Calculations on a regular Si-Si bond with added S near the interface of SiO2 on Si0.75Ge0.25(001) strained to Si (1.6 Å into the Si0.75Ge0.25 from interface 1) with HSE06 (remark: one site in one model; shallow levels aren't counted) yield a charge state stable throughout the band gap of Si0.75Ge0.25 of 0.00 e.